{"compound": "gaseous aluminium tribromide (AlBr3)", "system": "Br atom (bonded to Al; one of 3 alike), molecule in vacuo", "method": "r2SCAN+rVV10", "interatomic distance between bonded Br and Al atoms [Å]": 2.22}
{"compound": "bare AlN(10-10)", "system": "Br atom (bonded to Al of the surface) of reacted HBr (split into Br (on Al) and H (on N)), coverage 1.08 per nm²", "method": "r2SCAN+rVV10", "remark": "other products may be lower", "bond length between adsorbate Br and surface Al [Å]": 2.31, "z − z(top heavy atom of the adsorbate-free surface) [Å]": 2.3}
{"compound": "clean (111) surface of copper", "system": "Br atom (bonded to Al, and to 3 Cu of the surface) of intact adsorbed AlBr3, surface coverage 1.14 nm⁻²", "method": "r2SCAN+rVV10", "interatomic distance between bonded Br and Al atoms [Å]": 2.55, "length of the shortest bond from bromine to surface copper [Å]": 2.70, "d_max(Br–Cu_surf) [Å]": 2.77, "z − z(top heavy atom of the adsorbate-free surface) [Å]": 2.3}